Calculated properties

- wurtzite gallium nitride, Cd_Ga–S_N center, charge +1, spin 1/2, about C1 symmetry, nucleus: S with 3 Ga at 2.22 to 2.24 Å and 1 Cd at 2.40 Å, part of the defect, 3.48 Å from the atom with the most spin: r²SCAN on HSE06 geometries ³³S NQCC 7.15 MHz, local spin population from Voronoi analysis 0.013 electrons
- wurtzite AlN [P63mc], Li on Al's site next to S on N's site, charge +1, spin 1, about Cs symmetry, nucleus: S with 3 Al at 2.22 to 2.25 Å and 1 Li at 2.27 Å, part of the defect, 3.03 Å from the atom with the most spin: r²SCAN on HSE06 geometries (remark: the sign means little, as η is near 1) ³³S NQCC -3.96 MHz